1. the reaction AlH(CH3)2* → AlH(CH3)* + CH3* on Al-terminated γ-TiAl(110) precovered with 10.2 CH3 per nm², 1.37 nm² cell: harmonic transition-state theory on optB88-vdW//rev-vdW-DF2 (remark: the same calculation in rev-vdW-DF2 missed its lab check on clean surfaces' barriers; the surface itself rearranges; an adsorbed state may be short-lived; it may split as it lands; the layer has a lower arrangement that the search missed; the layer rearranges into a higher form than its reference, and a lower one may exist; may include a further rebuilding of the surface; may be too fast, as any rise to the separated fragments isn't counted) decadic logarithm of the forward rate coefficient in s⁻¹ at 200 °C -21.8, decadic logarithm of the forward rate coefficient in s⁻¹ at 300 °C -16.1, decadic logarithm of the forward rate coefficient in s⁻¹ at 400 °C -12.1
2. the reaction AlCl3F* → AlCl3* + F* on Al-terminated Al3Ta(110) precovered with 8.6 F per nm², 1.4 nm² cell: harmonic transition-state theory on optB88-vdW//rev-vdW-DF2 (remark: the same calculation in rev-vdW-DF2 missed its lab check on clean surfaces' barriers; the surface itself rearranges; an adsorbed state may be short-lived; only an estimate, as no saddle converged; may be too fast, as any rise to the separated fragments isn't counted) decadic logarithm of the forward rate coefficient in s⁻¹ at 200 °C -6.4, decadic logarithm of the forward rate coefficient in s⁻¹ at 300 °C -2.9, decadic logarithm of the forward rate coefficient in s⁻¹ at 400 °C -0.5
3. reaction Ir(MeCp)(cod)* → Ir(cyclo[CCH2CH2CHCHCH2CH2CH])(MeCp)* + H* on Ir(111) precovered with 5.6 CO per nm², 1.61 nm² cell, cod: 1,5-cyclooctadiene: harmonic transition-state theory on r2SCAN+rVV10//rev-vdW-DF2 (remark: the same calculation in rev-vdW-DF2 missed its lab check on clean surfaces' barriers; may be too fast, as any rise to the separated fragments isn't counted) decadic logarithm of the forward rate coefficient in s⁻¹ at 200 °C 9.8, decadic logarithm of the forward rate coefficient in s⁻¹ at 300 °C 10.4, decadic logarithm of the forward rate coefficient in s⁻¹ at 400 °C 10.8
4. reaction Cu(C2H5)* + H* → Cu* + C2H6* on Al/Cu-terminated θ-CuAl2(101): harmonic transition-state theory on optB88-vdW//rev-vdW-DF2 (remark: the same calculation in rev-vdW-DF2 missed its lab check on barriers) log10 of the forward rate constant in s⁻¹ at 200 °C, per site at unit coverages 2.0, log10 of the forward rate constant in s⁻¹ at 300 °C, per site at unit coverages 4.1, log10 of the forward rate constant in s⁻¹ at 400 °C, per site at unit coverages 5.5, log10 of the reverse rate coefficient in s⁻¹ per surface site at 300 °C, for unit coverages of the reacting species -1.0
5. dissociation of adsorbed MoOF4 into adsorbed MoOF3 and F on CH3-precovered Mo(110) (7.1 CH3 per nm²), periodic surface cell of 1.12 square nanometres: harmonic transition-state theory on RPBE//rev-vdW-DF2 (remark: the layer rearranges into a higher form than its reference, and a lower one may exist; the barrier may be too high, as the path starts above the reactants' lowest state; may be too fast, as any rise to the separated fragments isn't counted; the reactant is unbound in this method, so this means little) decadic logarithm of the forward rate coefficient in s⁻¹ at 200 °C 8.2, decadic logarithm of the forward rate coefficient in s⁻¹ at 300 °C 9.0, decadic logarithm of the forward rate coefficient in s⁻¹ at 400 °C 9.6
6. Langmuir–Hinshelwood step Ni(tmeda)Cl2* + B* → Ni(tmeda)Cl* + BCl* on Ni(111), tmeda: tetramethylethylenediamine: harmonic transition-state theory on r2SCAN+rVV10//rev-vdW-DF2 (remark: the same calculation in rev-vdW-DF2 missed its lab check on barriers; the path may rise further; only an estimate, as no saddle converged) log10 of the forward rate constant in s⁻¹ at 200 °C, per site at unit coverages 11.3, log10 of the forward rate constant in s⁻¹ at 300 °C, per site at unit coverages 11.4, log10 of the forward rate constant in s⁻¹ at 400 °C, per site at unit coverages 11.5, log10 of the reverse rate coefficient in s⁻¹ per surface site at 300 °C, for unit coverages of the reacting species 0.0
7. reaction SiH3CH3* → CH3* + SiH3* on Ni/Si-terminated NiSi(111) precovered with 1.9 Me-amd per nm², 1.54 nm² cell, Me-amd: N,N'-dimethylacetamidinate: harmonic transition-state theory on r2SCAN+rVV10//rev-vdW-DF2 (remark: the same calculation in rev-vdW-DF2 missed its lab check on clean surfaces' barriers; the barrier may be too high, as the path starts above the reactants' lowest state; the layer rearranges into a higher form than its reference, and a lower one may exist; the search may have missed a lower arrangement of the layer; only an estimate, as no saddle converged) decadic logarithm of the forward rate coefficient in s⁻¹ at 200 °C -6.5, decadic logarithm of the forward rate coefficient in s⁻¹ at 300 °C -3.4, decadic logarithm of the forward rate coefficient in s⁻¹ at 400 °C -1.3, log10 γ (reaction probability per gas-phase collision with the surface, no blocking by the layer, 300 °C) -15.4
8. reaction Al(dmap)Cl* → AlCl* + dmap* on Al/Cu-terminated η2-CuAl(001) (axes b < c < a), dmap: 1-dimethylamino-2-propoxide: harmonic transition-state theory on RPBE//rev-vdW-DF2 (remark: DFT didn't follow the whole path) decadic logarithm of the forward rate coefficient in s⁻¹ at 200 °C -0.6, decadic logarithm of the forward rate coefficient in s⁻¹ at 300 °C 1.8, decadic logarithm of the forward rate coefficient in s⁻¹ at 400 °C 3.4, log10 of the reverse rate coefficient in s⁻¹ per surface site at 300 °C, for unit coverages of the reacting species 7.2
9. Si3H8(ads) → SiH3SiH2SiH2(ads) + H(ads) on Si-terminated tetragonal WSi2(112), CH3-precovered at 4.8 nm⁻², periodic surface cell of 1.24 square nanometres: harmonic transition-state theory on optB88-vdW//rev-vdW-DF2 (remark: the same calculation in rev-vdW-DF2 missed its lab check on clean surfaces' barriers) decadic logarithm of the forward rate coefficient in s⁻¹ at 200 °C 2.2, decadic logarithm of the forward rate coefficient in s⁻¹ at 300 °C 3.8, decadic logarithm of the forward rate coefficient in s⁻¹ at 400 °C 5.0, log10 of the reverse rate coefficient in s⁻¹ per surface site at 300 °C, for unit coverages of the reacting species 6.6, log10 γ (reaction probability per gas-phase collision with the surface, no blocking by the layer, 300 °C) -9.0
10. CH2CHCC(a) → CHCHCC(a) + H(a) on the Al-terminated (10-11) face of Ni2Al3: harmonic transition-state theory on r2SCAN+rVV10//rev-vdW-DF2 (remark: the same calculation in rev-vdW-DF2 missed its lab check on barriers) decadic logarithm of the forward rate coefficient in s⁻¹ at 200 °C -0.7, decadic logarithm of the forward rate coefficient in s⁻¹ at 300 °C 1.8, decadic logarithm of the forward rate coefficient in s⁻¹ at 400 °C 3.5, log10 of the reverse rate coefficient in s⁻¹ per surface site at 300 °C, for unit coverages of the reacting species 3.0
11. the reaction Al(C2H5)3* → Al(C2H5)2* + C2H5* on Al-terminated Al3Ti(110) precovered with 17.9 Ti per nm², 1.4 nm² cell: harmonic transition-state theory on r2SCAN+rVV10//rev-vdW-DF2 (remark: the same calculation in rev-vdW-DF2 missed its lab check on clean surfaces' barriers; may include the slab's own magnetism; the program warned about an electronic state; an adsorbed state may be short-lived; it may split as it lands; no saddle, and the path may rise further; may be too fast, as any rise to the separated fragments isn't counted) decadic logarithm of the forward rate coefficient in s⁻¹ at 200 °C 12.4, decadic logarithm of the forward rate coefficient in s⁻¹ at 300 °C 12.4, decadic logarithm of the forward rate coefficient in s⁻¹ at 400 °C 12.5
12. reaction CH3OH* → CH3* + OH* on Rh(111) precovered with 1.9 (MeCp) per nm², periodic surface cell of 1.57 square nanometres: harmonic transition-state theory on RPBE//rev-vdW-DF2 decadic logarithm of the forward rate coefficient in s⁻¹ at 200 °C -12.3, decadic logarithm of the forward rate coefficient in s⁻¹ at 300 °C -8.1, decadic logarithm of the forward rate coefficient in s⁻¹ at 400 °C -5.1, log10 of the reverse rate coefficient in s⁻¹ per surface site at 300 °C, for unit coverages of the reacting species -7.1, log10 γ (reaction probability per gas-phase collision with the surface, no blocking by the layer, 300 °C) -24.2
13. Si3H8* → SiH3SiHSiH3* + H* elementary reaction on Si-terminated MnP-type RhSi ((011) facet, axes b < a < c) with an Cl precoverage of 8.8 per nm², periodic surface cell of 1.58 square nanometres: harmonic transition-state theory on RPBE//rev-vdW-DF2 (remark: the barrier may be far too high, as the path may not begin at the reactant's lowest pose; the layer rearranges into a higher form than its reference, and a lower one may exist; the barrier may be too low, as DFT didn't follow the whole path; the reactant is unbound in this method, so this means little) decadic logarithm of the forward rate coefficient in s⁻¹ at 200 °C 0.7, decadic logarithm of the forward rate coefficient in s⁻¹ at 300 °C 2.7, decadic logarithm of the forward rate coefficient in s⁻¹ at 400 °C 4.1
14. Hf(NH3)Br2(ad) → Hf(HBr)(NH2)Br(ad) on HfN(100) (Hf/N-terminated): harmonic transition-state theory on rev-vdW-DF2 (remark: this method missed its lab check on barriers; only an estimate, as no saddle converged) decadic logarithm of the forward rate coefficient in s⁻¹ at 200 °C -2.6, decadic logarithm of the forward rate coefficient in s⁻¹ at 300 °C 0.1, decadic logarithm of the forward rate coefficient in s⁻¹ at 400 °C 2.0, log10 of the reverse rate constant in s⁻¹ at 300 °C 11.5
15. the reaction CH3C(CH)NH2* → CH3C(C)NH2* + H* on Co/Si-terminated CoSi2(110): harmonic transition-state theory on r2SCAN+rVV10//rev-vdW-DF2 (remark: the same calculation in rev-vdW-DF2 missed its lab check on barriers) decadic logarithm of the forward rate coefficient in s⁻¹ at 200 °C -0.1, decadic logarithm of the forward rate coefficient in s⁻¹ at 300 °C 2.6, decadic logarithm of the forward rate coefficient in s⁻¹ at 400 °C 4.5, log10 of the reverse rate coefficient in s⁻¹ per surface site at 300 °C, for unit coverages of the reacting species 5.0
16. dissociation of adsorbed NH into adsorbed H and N on the Al-terminated (110) surface of D0₂₃-type ZrAl3: harmonic transition-state theory on r2SCAN+rVV10//rev-vdW-DF2 (remark: the same calculation in rev-vdW-DF2 missed its lab check on barriers) decadic logarithm of the forward rate coefficient in s⁻¹ at 200 °C -1.6, decadic logarithm of the forward rate coefficient in s⁻¹ at 300 °C 1.0, decadic logarithm of the forward rate coefficient in s⁻¹ at 400 °C 2.8, log10 of the reverse rate coefficient in s⁻¹ per surface site at 300 °C, for unit coverages of the reacting species 1.7